Relaxed structures from a DFT study of interstitial C near the interface of Al2O3 on 4H-SiC(0001)

They can include metastable forms and reference structures, such as a clean host or a free molecule. Learned potentials proposed many of the starting structures, and made any amorphous part.

A periodic cell (Al50C76H4O81Si75, charge +2), relaxed in HSE06:
286
Lattice="11.0974 0 0 -0.4268 11.0892 0 0.2194 0.2714 24.2736" pbc="T T T"
C 8.167 0.765 0.126
C 10.314 3.041 0.207
C 7.306 3.713 0.221
C 4.274 4.402 0.176
C 6.476 6.622 0.228
C 0.427 8.172 0.205
C 8.669 8.878 0.249
C 5.578 9.595 0.188
C 0.045 0.051 0.286
C 5.163 1.478 0.313
C 1.276 5.194 0.349
C 3.418 7.472 0.253
C 2.573 10.441 0.277
C 2.206 2.299 0.364
C 9.448 5.942 0.421
Si 6.475 0.231 0.803
Si 8.597 2.484 0.788
Si 5.598 3.23 0.835
Si 4.729 6.153 0.756
Si 1.692 6.972 0.848
Si 6.883 8.366 0.788
Si 0.449 1.8 0.869
Si 7.721 5.412 0.899
Si 3.91 9.168 0.889
Si 0.862 9.861 0.883
Si 8.988 10.647 0.852
Si 3.479 1.033 0.981
Si 2.625 4.016 0.989
Si 10.693 4.698 1.036
Si 9.903 7.661 0.978
C 6.458 0.254 2.723
C 8.591 2.475 2.722
C 5.592 3.222 2.743
C 4.723 6.183 2.694
C 6.895 8.398 2.706
C 9.009 10.624 2.749
C 3.462 1.013 2.825
C 0.48 1.755 2.768
C 2.607 3.979 2.836
C 7.721 5.426 2.783
C 1.741 6.922 2.756
C 9.87 7.663 2.833
C 3.878 9.158 2.766
C 0.903 9.881 2.772
C 10.708 4.692 2.869
Si 5.175 7.903 3.34
Si 1.745 0.512 3.406
Si 9.859 1.256 3.382
Si 6.883 1.983 3.353
Si 3.902 2.743 3.419
Si 0.902 3.46 3.436
Si 8.986 4.186 3.412
Si 6.002 4.949 3.364
Si 3.035 5.713 3.392
Si 0.052 6.43 3.43
Si 8.146 7.159 3.381
Si 2.175 8.644 3.39
Si 10.288 9.4 3.396
Si 7.305 10.118 3.364
Si 4.334 10.865 3.4
C 1.75 0.504 5.302
C 9.863 1.246 5.294
C 6.876 1.98 5.27
C 3.893 2.724 5.306
C 0.907 3.45 5.315
C 8.997 4.189 5.304
C 6 4.943 5.264
C 3.031 5.689 5.288
C 0.05 6.418 5.306
C 8.143 7.159 5.271
C 5.169 7.899 5.257
C 2.18 8.636 5.288
C 10.29 9.395 5.282
C 7.302 10.114 5.269
C 4.32 10.856 5.293
Si 6.455 0.255 5.898
Si 3.462 0.995 5.91
Si 0.472 1.731 5.921
Si 8.575 2.465 5.911
Si 5.602 3.217 5.895
Si 2.614 3.958 5.91
Si 10.719 4.682 5.894
Si 7.707 5.431 5.871
Si 4.734 6.179 5.891
Si 1.755 6.913 5.908
Si 9.856 7.665 5.857
Si 6.873 8.393 5.889
Si 3.891 9.128 5.897
Si 0.9 9.864 5.907
Si 9.002 10.606 5.904
C 9.857 7.657 7.719
C 6.449 0.247 7.795
C 3.461 0.989 7.803
C 0.475 1.726 7.824
C 8.576 2.458 7.823
C 5.603 3.214 7.793
C 2.613 3.947 7.806
C 10.724 4.677 7.783
C 7.71 5.429 7.757
C 4.726 6.172 7.788
C 1.751 6.899 7.8
C 6.874 8.39 7.791
C 3.885 9.124 7.798
C 0.9 9.845 7.802
C 9.001 10.59 7.809
Si 9.433 5.943 8.281
Si 8.144 0.72 8.44
Si 5.174 1.484 8.412
Si 2.194 2.223 8.432
Si 10.286 2.96 8.415
Si 7.303 3.714 8.407
Si 4.321 4.442 8.415
Si 1.338 5.176 8.412
Si 6.43 6.668 8.384
Si 3.449 7.406 8.423
Si 0.442 8.106 8.392
Si 8.596 8.844 8.419
Si 5.591 9.613 8.429
Si 2.604 10.354 8.427
Si 10.715 11.075 8.409
C 9.472 6.061 10.118
C 5.181 1.491 10.291
C 7.331 3.747 10.343
C 4.319 4.434 10.319
C 1.338 5.158 10.346
C 6.412 6.664 10.275
C 3.409 7.403 10.333
C 0.286 8.019 10.296
C 5.602 9.593 10.335
C 2.579 10.339 10.343
C 10.72 11.065 10.296
C 8.15 0.684 10.367
C 2.201 2.228 10.353
C 10.28 2.986 10.355
C 8.72 8.698 10.359
C 9.877 7.546 10.696
Si 10.693 4.759 10.776
Si 7.756 5.532 10.793
Si 0.489 1.704 10.885
Si 8.565 2.449 10.893
Si 5.611 3.215 10.92
Si 2.63 3.948 10.95
Si 4.719 6.168 10.91
Si 6.887 8.348 10.949
Si 3.87 9.11 10.949
Si 0.843 9.771 10.871
Si 9.045 10.522 10.92
Si 6.405 0.228 10.976
Si 3.483 1.002 10.955
Si 1.703 6.887 10.95
H 0.498 1.628 12.357
O 10.428 5.2 12.448
O 8.123 5.961 12.415
H 4.726 6.161 12.403
Si 9.603 6.734 12.35
O 0.82 9.56 12.525
O 6.179 0.256 12.598
O 3.64 1.115 12.628
O 8.505 2.48 12.562
O 5.615 3.169 12.587
O 2.763 4.002 12.632
O 1.781 6.872 12.626
O 6.773 8.331 12.558
O 3.71 9.216 12.611
O 9.16 10.635 12.579
O 9.504 7.93 13.464
Al 4.254 10.814 13.486
Al 3.976 2.865 13.601
Al 10.429 9.594 13.622
Al 9.614 1.107 13.709
Al 9.386 4.079 13.729
Al 2.091 8.521 13.679
Al 6.891 2.407 13.808
Al 2.591 5.448 13.946
Al 7.708 8.051 13.945
O 10.463 2.715 14.006
O 10.582 11.23 14.378
O 7.746 3.913 14.494
O 8.023 1.116 14.578
O 5.185 1.98 14.633
O 2.747 10.209 14.588
O 3.95 4.417 14.725
O 2.907 7.132 14.713
O 2.127 1.806 14.832
O 0.534 8.903 14.812
O 1.252 4.639 14.934
O 7.863 9.476 14.944
O 9.776 5.298 14.986
Al 1.189 11.179 14.97
Al 0.776 2.885 15.065
O 5.178 10.487 15.136
O 7.609 6.976 15.336
Al 6.901 10.932 15.604
Al 7.93 5.245 15.736
Al 0.127 5.563 16.003
Al 3.869 9.671 16.111
Al 4.923 1.386 16.276
Al 4.495 4.434 16.412
Al 2.846 7.224 16.488
Al 8.002 8.561 16.517
O 10.965 2.45 16.577
O 0.967 6.974 16.59
O 6.316 4.459 16.722
Al 0.383 8.704 16.657
O 0.618 10.822 16.658
O 2.329 8.96 16.846
O 6.545 1.468 16.873
O 4.542 8.059 16.875
O 3.525 11.185 17.028
O 4.164 2.814 17.13
O 9.679 8.597 17.115
O 3.273 5.581 17.238
O 7.272 10.132 17.151
O 8.969 5.168 17.267
O 0.402 4.748 17.627
Al 0.268 1.097 17.682
Al 6.901 2.99 17.711
Al 10.093 3.626 17.756
O 7.253 7.484 17.823
Al 1.959 10.538 17.864
O 8.59 2.744 18.184
Al 5.578 7.822 18.32
O 1.929 1.198 18.394
Al 1.939 5.195 18.432
Al 8.635 6.503 18.396
Al 3.386 2.177 18.579
O 0.572 9.087 18.594
O 9.712 11.25 18.591
Al 7.036 10.392 18.858
Al 9.89 9.188 19.01
O 5.499 9.499 19.025
O 10.781 2.549 19.127
O 2.458 3.605 19.21
Al 9.181 1.494 19.425
O 6.161 3.501 19.354
O 9.8 7.304 19.416
O 2.648 10.058 19.38
O 4.642 1.202 19.496
O 7.38 0.911 19.628
O 5.335 6.476 19.571
O 1.706 6.459 19.682
O 8.177 9.364 19.659
O 8.14 5.509 19.759
Al 1.768 8.445 19.837
Al 4.253 10.49 19.753
Al 6.47 5.145 19.977
Al 1.104 2.83 20.105
Al 5.959 2.082 20.464
O 3.391 8.176 20.586
Al 9.434 6.314 20.926
O 10.209 9.732 20.954
O 1.546 1.365 21.063
Al 4.392 6.926 21.13
O 9.645 1.226 21.209
O 0.674 4.167 21.156
Al 1.494 5.807 21.426
Al 8.524 9.2 21.436
Al 11.165 0.286 21.497
O 1.36 9.072 21.525
O 4.485 10.359 21.501
O 4.432 2.563 21.611
O 3.403 5.479 21.621
O 11.022 6.844 21.724
O 8.273 7.408 21.704
O 7.215 2.37 21.816
O 6.456 5.163 21.799
O 5.728 7.903 21.879
O 9.253 4.702 22.008
O 7.273 10.388 21.975
Al 3.018 1.43 22.141
Al 3.008 9.326 22.067
Al 8.27 0.971 22.385
Al 7.667 3.976 22.535
Al -0.008 8.518 22.54
Al 5.76 9.619 22.502
Al 3.935 4.061 22.62
Al 6.886 6.799 22.576
Al 10.837 4.18 22.715
O 0.352 0.293 23.15
O 3.505 7.996 23.107
O 9.359 9.12 23.127
O 2.719 10.944 23.06
O 2.611 2.798 23.187
O 1.21 5.232 23.211
H 5.36 1.745 23.493
H 9.716 6.258 23.607

A periodic cell (Al50C76H4O81Si75, charge +1, net moment 1 μB), relaxed in HSE06:
286
Lattice="11.0974 0 0 -0.4268 11.0892 0 0.2194 0.2714 24.2736" pbc="T T T"
C 8.163 0.769 0.126
C 10.31 3.046 0.209
C 7.302 3.718 0.221
C 4.27 4.406 0.176
C 6.473 6.628 0.229
C 0.423 8.176 0.205
C 8.665 8.882 0.245
C 5.573 9.599 0.186
C 0.041 0.054 0.284
C 5.159 1.483 0.314
C 3.412 7.476 0.254
C 2.57 10.445 0.278
C 2.202 2.303 0.362
C 1.273 5.199 0.352
C 9.445 5.946 0.422
Si 6.471 0.235 0.806
Si 8.592 2.488 0.791
Si 5.594 3.235 0.84
Si 4.725 6.157 0.759
Si 6.88 8.371 0.791
Si 0.445 1.803 0.869
Si 7.717 5.417 0.903
Si 1.688 6.977 0.854
Si 3.905 9.172 0.892
Si 0.858 9.865 0.886
Si 8.985 10.649 0.853
Si 3.476 1.037 0.983
Si 2.622 4.019 0.991
Si 10.69 4.703 1.041
Si 9.898 7.666 0.98
C 6.455 0.26 2.722
C 8.588 2.482 2.72
C 5.59 3.228 2.745
C 4.721 6.186 2.693
C 6.891 8.403 2.705
C 9.006 10.629 2.748
C 3.459 1.017 2.825
C 0.477 1.759 2.765
C 2.606 3.982 2.835
C 7.719 5.432 2.784
C 1.736 6.925 2.758
C 9.866 7.668 2.832
C 3.874 9.163 2.765
C 0.899 9.884 2.772
C 10.706 4.697 2.872
Si 5.171 7.908 3.343
Si 1.742 0.515 3.409
Si 9.856 1.262 3.384
Si 6.881 1.988 3.359
Si 3.901 2.747 3.424
Si 0.9 3.464 3.439
Si 8.983 4.192 3.418
Si 6.002 4.955 3.371
Si 3.033 5.716 3.395
Si 0.047 6.437 3.44
Si 8.143 7.166 3.39
Si 2.172 8.648 3.395
Si 10.283 9.404 3.403
Si 7.301 10.124 3.368
Si 4.331 10.869 3.404
C 1.748 0.506 5.301
C 9.86 1.256 5.288
C 6.875 1.986 5.271
C 3.895 2.727 5.308
C 0.909 3.453 5.312
C 8.997 4.197 5.304
C 6.004 4.949 5.269
C 3.033 5.69 5.286
C 0.044 6.426 5.314
C 8.14 7.168 5.276
C 5.162 7.903 5.252
C 2.175 8.638 5.287
C 10.284 9.4 5.285
C 7.297 10.121 5.266
C 4.318 10.86 5.293
Si 6.452 0.26 5.906
Si 3.46 0.997 5.914
Si 0.47 1.733 5.924
Si 8.574 2.475 5.918
Si 5.605 3.224 5.904
Si 2.615 3.96 5.914
Si 10.721 4.685 5.9
Si 7.712 5.441 5.885
Si 4.735 6.184 5.897
Si 1.755 6.912 5.913
Si 9.847 7.675 5.888
Si 6.864 8.402 5.897
Si 3.885 9.13 5.902
Si 0.894 9.866 5.912
Si 8.996 10.618 5.91
C 6.443 0.257 7.798
C 3.458 0.99 7.803
C 0.475 1.724 7.82
C 8.573 2.473 7.822
C 5.609 3.223 7.798
C 2.619 3.945 7.806
C 10.732 4.673 7.778
C 7.721 5.444 7.769
C 4.733 6.176 7.789
C 1.757 6.892 7.795
C 9.841 7.675 7.752
C 6.854 8.402 7.777
C 3.874 9.128 7.797
C 0.893 9.843 7.801
C 8.992 10.612 7.793
Si 9.453 5.947 8.303
Si 5.171 1.493 8.415
Si 2.191 2.221 8.433
Si 10.287 2.955 8.419
Si 7.31 3.736 8.423
Si 4.326 4.449 8.419
Si 1.341 5.169 8.417
Si 6.439 6.689 8.393
Si 3.454 7.405 8.426
Si 0.445 8.097 8.393
Si 5.578 9.624 8.441
Si 2.591 10.354 8.43
Si 10.699 11.07 8.41
Si 8.138 0.739 8.452
Si 8.553 8.888 8.474
C 9.561 5.981 10.135
C 5.162 1.516 10.292
C 2.194 2.22 10.35
C 4.33 4.444 10.321
C 6.434 6.705 10.278
C 3.445 7.392 10.335
C 0.385 7.962 10.283
C 8.45 8.963 10.297
C 5.514 9.638 10.342
C 2.536 10.339 10.341
C 10.688 11.045 10.291
C 8.109 0.776 10.373
C 10.29 2.937 10.352
C 7.34 3.806 10.361
C 1.355 5.13 10.352
Si 10.719 4.679 10.803
Si 7.801 5.602 10.803
C 10.249 7.216 10.8
Si 3.469 0.998 10.949
Si 0.485 1.666 10.882
Si 8.554 2.492 10.899
Si 5.621 3.235 10.92
Si 2.645 3.933 10.944
Si 4.757 6.178 10.91
Si 1.758 6.852 10.944
Si 6.838 8.434 10.94
Si 3.829 9.121 10.937
Si 0.806 9.743 10.86
Si 8.965 10.573 10.898
Si 6.383 0.259 10.969
H 0.515 1.601 12.357
O 8.168 6.036 12.431
H 4.75 6.154 12.405
Si 9.728 6.656 12.398
O 10.389 5.011 12.487
O 0.803 9.533 12.517
O 6.173 0.297 12.604
O 3.631 1.11 12.625
O 8.501 2.499 12.578
O 5.616 3.161 12.592
O 2.777 3.982 12.631
O 1.811 6.835 12.626
O 6.714 8.353 12.559
O 3.675 9.214 12.604
O 9.143 10.655 12.567
O 9.558 7.886 13.472
Al 4.242 10.807 13.474
Al 3.997 2.855 13.586
Al 10.408 9.561 13.599
Al 9.613 1.054 13.712
Al 9.371 3.984 13.732
Al 2.1 8.509 13.662
Al 6.881 2.351 13.794
Al 2.596 5.431 13.932
Al 7.732 7.936 13.852
O 10.454 2.637 14.045
O 10.551 11.172 14.401
O 7.73 3.858 14.52
O 8.009 1.059 14.571
O 5.176 1.943 14.641
O 2.75 10.193 14.592
O 3.956 4.404 14.724
O 2.91 7.116 14.714
O 0.552 8.909 14.81
O 2.098 1.745 14.855
O 1.261 4.605 14.935
O 7.903 9.377 14.873
O 9.774 5.231 14.992
Al 1.163 11.117 14.965
Al 0.774 2.845 15.074
O 5.19 10.408 15.085
O 7.618 6.925 15.31
Al 6.92 10.779 15.466
Al 7.936 5.204 15.729
Al 0.132 5.53 15.992
Al 3.872 9.651 16.086
Al 4.922 1.406 16.304
Al 4.485 4.432 16.413
Al 2.84 7.211 16.482
Al 8.009 8.494 16.462
O 10.964 2.439 16.598
O 0.958 6.955 16.575
Al 0.382 8.69 16.649
O 6.299 4.47 16.742
O 0.611 10.791 16.67
O 2.33 8.943 16.849
O 4.54 8.04 16.865
O 6.504 1.509 16.955
O 3.546 11.162 17.015
O 4.114 2.821 17.127
O 9.674 8.569 17.103
O 7.26 10.088 17.076
O 3.263 5.575 17.245
O 8.959 5.148 17.273
O 0.396 4.74 17.634
Al 0.269 1.075 17.68
Al 6.898 3.016 17.735
Al 10.092 3.613 17.765
O 7.251 7.461 17.803
Al 1.976 10.53 17.846
O 8.586 2.755 18.216
Al 5.581 7.819 18.303
O 1.932 1.181 18.387
Al 1.93 5.19 18.435
Al 8.628 6.488 18.39
Al 3.369 2.179 18.585
O 0.56 9.065 18.596
O 9.695 11.243 18.58
Al 7.037 10.399 18.786
Al 9.876 9.174 18.99
O 5.5 9.502 18.997
O 10.778 2.537 19.142
O 2.444 3.602 19.225
Al 9.173 1.486 19.428
O 6.148 3.511 19.374
O 9.786 7.297 19.413
O 2.65 10.047 19.368
O 4.628 1.204 19.5
O 7.377 0.894 19.624
O 5.331 6.485 19.573
O 8.161 9.369 19.631
O 1.697 6.453 19.685
Al 4.257 10.489 19.737
O 8.13 5.507 19.764
Al 1.757 8.447 19.834
Al 6.46 5.153 19.984
Al 1.091 2.832 20.12
Al 5.957 2.075 20.459
O 3.374 8.17 20.593
Al 9.424 6.316 20.925
O 10.194 9.731 20.944
O 1.543 1.364 21.065
Al 4.386 6.928 21.13
O 9.642 1.219 21.212
O 0.662 4.172 21.165
Al 1.488 5.81 21.428
Al 8.509 9.205 21.415
Al 11.162 0.279 21.495
O 1.348 9.087 21.523
O 4.48 10.352 21.489
O 4.431 2.562 21.615
O 3.4 5.478 21.621
O 11.014 6.85 21.722
O 8.26 7.414 21.694
O 7.213 2.369 21.813
O 6.449 5.168 21.805
O 5.719 7.905 21.881
O 9.245 4.709 22.011
O 7.266 10.388 21.974
Al 3.018 1.432 22.141
Al 3.001 9.328 22.064
Al 8.266 0.969 22.386
Al 7.659 3.977 22.536
Al -0.018 8.525 22.54
Al 5.753 9.622 22.5
Al 3.934 4.061 22.622
Al 6.88 6.804 22.579
Al 10.828 4.192 22.723
O 0.35 0.283 23.147
O 3.496 8 23.108
O 9.349 9.12 23.12
O 2.722 10.947 23.058
O 2.607 2.801 23.184
O 1.205 5.241 23.212
H 5.357 1.751 23.494
H 9.713 6.261 23.608

A periodic cell (Al50C76H4O81Si75, charge +1, net moment 1 μB), relaxed in HSE06:
286
Lattice="11.0974 0 0 -0.4268 11.0892 0 0.2194 0.2714 24.2736" pbc="T T T"
C 8.17 0.773 0.125
C 10.316 3.052 0.213
C 7.307 3.721 0.218
C 4.275 4.412 0.177
C 6.477 6.63 0.229
C 0.43 8.18 0.209
C 5.58 9.602 0.185
C 0.048 0.062 0.284
C 5.167 1.488 0.312
C 3.421 7.485 0.257
C 8.673 8.887 0.25
C 2.577 10.451 0.271
C 2.208 2.309 0.365
C 1.281 5.205 0.357
C 9.451 5.95 0.424
Si 6.478 0.239 0.805
Si 8.599 2.494 0.792
Si 5.6 3.24 0.841
Si 4.73 6.163 0.762
Si 6.887 8.374 0.791
Si 0.451 1.811 0.874
Si 7.723 5.421 0.904
Si 1.696 6.983 0.857
Si 3.913 9.179 0.893
Si 0.865 9.871 0.884
Si 8.993 10.655 0.854
Si 3.483 1.043 0.979
Si 2.627 4.026 0.996
Si 10.697 4.709 1.045
Si 9.906 7.67 0.986
C 6.463 0.265 2.723
C 8.595 2.488 2.721
C 5.596 3.235 2.745
C 4.727 6.194 2.698
C 6.901 8.408 2.708
C 3.466 1.024 2.822
C 0.484 1.769 2.768
C 2.611 3.992 2.84
C 7.725 5.438 2.786
C 1.744 6.934 2.762
C 9.875 7.673 2.837
C 3.883 9.171 2.767
C 0.908 9.892 2.772
C 9.017 10.635 2.751
C 10.712 4.705 2.875
Si 5.18 7.916 3.348
Si 1.749 0.525 3.408
Si 9.864 1.269 3.386
Si 6.888 1.995 3.358
Si 3.906 2.755 3.423
Si 0.905 3.474 3.446
Si 8.99 4.199 3.422
Si 6.008 4.962 3.374
Si 3.039 5.726 3.402
Si 0.055 6.442 3.446
Si 8.153 7.17 3.395
Si 2.181 8.657 3.399
Si 10.293 9.408 3.408
Si 7.312 10.13 3.369
Si 4.338 10.877 3.403
C 1.756 0.52 5.296
C 9.869 1.262 5.289
C 6.882 1.993 5.27
C 3.896 2.739 5.305
C 0.91 3.467 5.32
C 9.002 4.204 5.309
C 6.009 4.958 5.27
C 3.036 5.705 5.294
C 0.054 6.43 5.32
C 8.152 7.171 5.284
C 5.176 7.914 5.261
C 2.187 8.65 5.292
C 10.297 9.4 5.293
C 7.31 10.127 5.27
C 4.325 10.87 5.291
Si 6.46 0.267 5.901
Si 3.466 1.009 5.911
Si 0.479 1.745 5.926
Si 8.582 2.481 5.917
Si 5.606 3.231 5.899
Si 2.616 3.973 5.918
Si 10.72 4.697 5.921
Si 7.717 5.446 5.897
Si 4.742 6.194 5.901
Si 1.759 6.928 5.925
Si 9.862 7.668 5.901
Si 6.882 8.407 5.902
Si 3.897 9.142 5.907
Si 0.908 9.883 5.913
Si 9.013 10.624 5.909
C 6.454 0.259 7.791
C 3.466 1.005 7.797
C 0.485 1.738 7.819
C 8.582 2.473 7.82
C 5.604 3.225 7.788
C 2.616 3.965 7.806
C 10.726 4.688 7.801
C 7.72 5.445 7.775
C 4.736 6.19 7.791
C 1.755 6.918 7.813
C 9.865 7.658 7.771
C 6.887 8.407 7.798
C 3.894 9.141 7.806
C 0.914 9.872 7.793
C 9.016 10.616 7.799
Si 8.15 0.737 8.435
Si 5.177 1.494 8.408
Si 2.2 2.238 8.433
Si 10.293 2.96 8.432
Si 7.304 3.725 8.415
Si 4.324 4.459 8.412
Si 1.331 5.19 8.425
Si 9.437 5.938 8.398
Si 6.445 6.682 8.401
Si 3.454 7.42 8.432
Si 0.456 8.148 8.412
Si 8.613 8.878 8.428
Si 5.605 9.624 8.439
Si 2.612 10.374 8.44
Si 10.732 11.091 8.422
C 9.389 5.737 10.198
C 8.136 0.712 10.342
C 5.175 1.487 10.283
C 2.212 2.241 10.348
C 7.275 3.695 10.339
C 4.317 4.449 10.311
C 1.313 5.163 10.347
C 6.431 6.672 10.285
C 3.407 7.415 10.335
C 0.355 8.155 10.301
C 8.747 8.839 10.338
C 5.627 9.594 10.343
C 10.749 11.07 10.308
C 10.295 2.892 10.366
C 2.617 10.377 10.352
Si 10.679 4.638 10.796
Si 7.707 5.443 10.812
Si 0.515 1.679 10.903
Si 8.546 2.438 10.885
Si 5.587 3.2 10.893
Si 2.624 3.967 10.932
Si 4.726 6.187 10.907
Si 1.682 6.909 10.945
C 10.024 8.112 10.868
Si 3.891 9.124 10.947
Si 0.902 9.834 10.95
Si 9.044 10.6 10.919
Si 6.413 0.237 10.973
Si 3.496 1.019 10.955
Si 6.939 8.366 10.967
Si 9.618 6.685 11.97
H 0.566 1.609 12.376
O 10.432 5.115 12.438
O 8.101 5.943 12.408
H 4.724 6.167 12.401
O 6.18 0.292 12.598
O 3.654 1.141 12.633
O 8.452 2.43 12.552
O 5.61 3.187 12.567
O 2.769 4.009 12.617
O 1.775 6.865 12.618
O 6.869 8.341 12.579
O 3.757 9.225 12.602
O 0.892 9.626 12.591
O 9.091 10.682 12.566
O 9.633 7.649 13.355
Al 4.022 2.907 13.546
Al 4.253 10.803 13.466
Al 9.566 1.092 13.708
Al 9.418 4.13 13.716
Al 2.019 8.527 13.659
Al 6.904 2.419 13.751
Al 7.899 7.777 13.833
Al 10.081 9.48 13.841
Al 2.563 5.447 13.916
O 10.426 2.698 13.991
O 10.454 11.194 14.436
O 7.753 3.913 14.471
O 7.984 1.127 14.614
O 5.18 2.022 14.637
O 2.747 10.15 14.595
O 3.942 4.427 14.706
O 2.86 7.121 14.705
O 8.435 9.24 14.787
O 2.041 1.668 14.873
O 1.262 4.578 14.926
O 0.473 8.936 14.851
Al 1.075 11.028 14.909
Al 0.743 2.809 15.048
O 9.785 5.227 15.075
O 5.173 10.519 15.15
O 7.585 6.909 15.337
Al 7.942 5.197 15.747
Al 6.741 11.211 15.778
Al 0.169 5.521 15.991
Al 3.839 9.663 16.083
Al 4.789 1.408 16.238
Al 4.465 4.428 16.393
Al 8.098 8.52 16.399
Al 2.841 7.211 16.473
O 10.932 2.433 16.585
O 0.973 6.946 16.599
O 6.278 4.412 16.716
Al 0.384 8.678 16.682
O 0.586 10.754 16.672
O 4.538 8.045 16.832
O 6.442 1.437 16.882
O 2.324 8.935 16.87
O 7.324 10.104 17.012
O 3.489 11.173 17.026
O 4.099 2.817 17.128
O 3.262 5.572 17.239
O 9.698 8.524 17.184
O 8.902 5.129 17.321
Al 0.241 1.04 17.618
O 0.381 4.733 17.63
Al 6.863 2.984 17.712
Al 10.055 3.616 17.745
O 7.274 7.509 17.785
Al 1.941 10.521 17.866
O 8.55 2.688 18.121
Al 5.594 7.816 18.258
O 1.879 1.183 18.387
Al 1.915 5.195 18.425
Al 8.632 6.517 18.395
Al 3.332 2.165 18.58
O 0.579 9.071 18.626
O 9.68 11.253 18.571
Al 7.082 10.36 18.773
O 5.516 9.511 18.942
Al 9.9 9.134 19.026
O 10.702 2.596 19.168
O 2.422 3.598 19.211
Al 9.164 1.49 19.41
O 6.155 3.495 19.356
O 9.808 7.278 19.444
O 2.658 10.061 19.381
O 4.623 1.21 19.482
O 5.342 6.479 19.54
O 7.371 0.873 19.579
O 8.181 9.344 19.645
O 1.707 6.455 19.688
Al 4.277 10.491 19.717
O 8.125 5.528 19.774
Al 1.782 8.441 19.84
Al 6.465 5.145 19.97
Al 1.055 2.839 20.101
Al 5.934 2.075 20.462
O 3.403 8.175 20.58
Al 9.427 6.303 20.94
O 10.209 9.725 20.953
O 1.526 1.375 21.054
Al 4.406 6.92 21.1
O 9.627 1.205 21.204
O 0.672 4.175 21.172
Al 1.496 5.809 21.43
Al 8.522 9.197 21.434
Al 11.154 0.285 21.496
O 1.368 9.062 21.529
O 4.504 10.353 21.471
O 4.423 2.564 21.607
O 3.413 5.483 21.614
O 11.02 6.838 21.74
O 8.275 7.408 21.721
O 7.207 2.36 21.8
O 6.445 5.158 21.796
O 5.731 7.895 21.866
O 9.247 4.697 22.013
O 7.273 10.38 21.974
Al 2.996 1.44 22.135
Al 3.021 9.334 22.055
Al 8.263 0.963 22.386
Al 7.659 3.969 22.531
Al -0.002 8.514 22.546
Al 5.759 9.612 22.497
Al 3.935 4.067 22.622
Al 6.882 6.795 22.579
Al 10.838 4.196 22.727
O 2.736 10.953 23.047
O 0.369 0.315 23.146
O 3.519 8.021 23.112
O 9.366 9.133 23.128
O 2.61 2.807 23.186
O 1.222 5.239 23.218
H 5.364 1.755 23.492
H 9.721 6.268 23.61
